Simulation summary

Q: What does ωB97X-D3(BJ) give for gaseous La(SiH3)Cl2⁻ (doublet, anion of: dichloro(silyl)lanthanum)?
A: The charge on the La atom from Hirshfeld population analysis (HPA) is 0.27 e, the net Hirshfeld charge of the SiH3 fragment is -0.45 e, the Hirshfeld atomic charge of each Cl is -0.41 e, the Hirshfeld spin population on the La atom is 0.93, the net spin on the silyl (SiH₃) ligand in the Hirshfeld scheme is 0.04 and the Hirshfeld atomic spin population of each Cl is 0.02.

Task: estimate the ωB97X-D3(BJ) result for gaseous LaBr2⁺ (singlet, cation of: lanthanum dibromide).
Answer: charge on the La atom from Hirshfeld population analysis (HPA) 1.28 e and Hirshfeld atomic charge of each Br -0.14 e

Task: estimate the ωB97X-D3(BJ) result for gaseous LaCl3(NH3)⁻ (doublet, anion of: amminetrichlorolanthanum).
Answer: charge on the La atom from Hirshfeld population analysis (HPA) 0.19 e, lowest Hirshfeld (stockholder) charge at any one chlorine centre -0.43 e, maximum Hirshfeld partial charge among the Cl atoms -0.42 e, Hirshfeld charge of the ammine ligand 0.09 e, Hirshfeld spin population on the La atom 0.88 and Hirshfeld atomic spin population of each Cl 0.01

Q: What does ωB97X-D3(BJ) give for gaseous La(NH2)3⁺ (doublet, cation of: triamidolanthanum)?
A: The charge on the La atom from Hirshfeld population analysis (HPA) is 1.24 e, the algebraically smallest sum of Hirshfeld atomic charges over one amido ligand is -0.21 e, the most positive Hirshfeld fragment charge of an amido ligand is -0.01 e, the Hirshfeld spin population on the La atom is -0.02, the minimum Hirshfeld-partitioned net spin population of an NH₂ ligand is 0.00 and the highest sum of Hirshfeld atomic spin populations over one amido ligand is 0.52.

Q: What does ωB97X-D3(BJ) give for gaseous La(SMe)3⁻ (doublet, anion of: tris(methanethiolato)lanthanum)?
A: The charge on the La atom from Hirshfeld population analysis (HPA) is 0.14 e, the Hirshfeld charge on each methanethiolato ligand is -0.38 e, the Hirshfeld spin population on the La atom is 0.90 and the Hirshfeld spin population on each methanethiolato ligand is 0.03.

Task: estimate the ωB97X-D3(BJ) result for gaseous La(SH) (name: (sulfanyl)lanthanum).
Answer: charge on the La atom from Hirshfeld population analysis (HPA) 0.27 e and net Hirshfeld charge on the hydrosulfide ligand -0.27 e

Q: What does ωB97X-D3(BJ) give for gaseous LaCl3(AsH3)⁺ (doublet, cation of: (arsine)trichlorolanthanum)?
A: The charge on the La atom from Hirshfeld population analysis (HPA) is 1.02 e, the Hirshfeld atomic charge of each Cl is -0.20 e, the Hirshfeld charge on the arsine ligand is 0.56 e, the Hirshfeld spin population on the La atom is 0.02, the Hirshfeld atomic spin population of each Cl is 0.12 and the Hirshfeld spin population on the arsine ligand is 0.61.

Task: estimate the ωB97X-D3(BJ) result for gaseous La(NH2)⁺ (doublet, cation of: amidolanthanum).
Answer: charge on the La atom from Hirshfeld population analysis (HPA) 1.17 e, sum of Hirshfeld atomic charges in the amido ligand -0.17 e, Hirshfeld spin population on the La atom 0.99 and Hirshfeld spin population of the amido group 0.01

Q: What does ωB97X-D3(BJ) give for gaseous LaCl2(SH)⁺ (doublet, cation of: dichloro(sulfanyl)lanthanum)?
A: The charge on the La atom from Hirshfeld population analysis (HPA) is 1.15 e, the lowest Hirshfeld (stockholder) charge at any one chlorine centre is -0.21 e, the maximum Hirshfeld partial charge among the Cl atoms is -0.16 e, the net Hirshfeld charge on the hydrosulfide ligand is 0.22 e, the Hirshfeld spin population on the La atom is 0.01 and the minimum Hirshfeld spin population on any Cl atom is 0.00.

Task: estimate the ωB97X-D3(BJ) result for gaseous LaOBr⁻ (doublet, anion of: bromooxolanthanum).
Answer: charge on the La atom from Hirshfeld population analysis (HPA) 0.13 e, charge on the O atom from Hirshfeld population analysis (HPA) -0.67 e, charge on the Br atom from Hirshfeld population analysis (HPA) -0.46 e, Hirshfeld spin population on the La atom 0.98, Hirshfeld spin population on the O atom 0.00 and Hirshfeld spin population on the Br atom 0.01

Q: What does ωB97X-D3(BJ) give for gaseous LaCl2⁺ (singlet, cation of: lanthanum dichloride)?
A: The charge on the La atom from Hirshfeld population analysis (HPA) is 1.38 e and the Hirshfeld atomic charge of each Cl is -0.19 e.

Q: What does ωB97X-D3(BJ) give for gaseous LaOBr⁺ (doublet, cation of: bromooxolanthanum)?
A: The charge on the La atom from Hirshfeld population analysis (HPA) is 1.40 e, the charge on the O atom from Hirshfeld population analysis (HPA) is -0.26 e, the charge on the Br atom from Hirshfeld population analysis (HPA) is -0.14 e, the Hirshfeld spin population on the La atom is 0.04, the Hirshfeld spin population on the O atom is 0.93 and the Hirshfeld spin population on the Br atom is 0.03.